Computed values

We ran rVV10 on SnI2 (P3m1) (+1.12% shear strain between [0001] and [1-100]) and found that its lowest zone-center optical phonon frequency (negative if imaginary) is 15.73 cm-1.
When SrIrCoSi2 (I-4m2) is calculated with HSE, the lowest zone-center optical phonon frequency (negative if imaginary) is 139.8 cm-1.